Computed values

BaHgAsH (space group #129) was studied in DFT (LDA), where its volume equals 20.9 Å³/atom. PtTa$_{2}$S$_{4}$Se$_{2}$ (space group #12) was studied in vdW-DF-C09, where its volume equals 19.4 Å³/atom. Ti$_{3}$Zn$_{2}$Ga (space group #123) (+0.75% biaxial strain in the (001) plane) was studied in DFT (r2SCAN), where its volume equals 15.3 Å³/atom. HfVSi$_{2}$O$_{7}$ (space group #5) (at 1.5 GPa) was studied in hybrid DFT (HSE06), where its volume equals 11.6 Å³/atom. BaY$_{3}$Al$_{8}$ (space group #156) was studied in OFR2, where its volume equals 21.0 Å³/atom. CaCd$_{3}$F$_{8}$ (space group #221) was studied in DFT (LDA), where its volume equals 12.4 Å³/atom. Within DFT (r2SCAN), TiAu$_{4}$ (space group #87) is found to have a volume of 17.0 Å³/atom. Within PBEsol+D3(BJ), ordered Mg$_{0.75}$Zn$_{0.25}$O (space group #156) is found to have a volume of 11.7 Å³/atom.